Computed values

1. Ge3As2P (C2/m), sheet, 1 layer: HSE12s (remark: doubtful) mean electron mass 0.25 m_e
2. Ba2CuAsO (P2_1/m): r²SCAN (remark: doubtful) mean electron mass 0.42 m_e